Simulation summary

At the r2SCAN+rVV10 level, t-phase Hf₀.₂₅Zr₀.₇₅O₂ (P42/nmc) with 6.25% Ca (cation-site basis) and 3.12% compensating O vacancies (O-site basis) (stress-free, one quasi-random Zr23Hf7Ca2O62 cell) (remark: the tetragonal cell is distorted, and is tetragonal only on average) shows an ECN of Ca of 6.7, a mean Ca bond length of 2.358 Å, an ECN of Zr of 6.7, a mean Zr bond length of 2.152 Å, an ECN of Hf of 6.6 and a mean Hf bond length of 2.127 Å.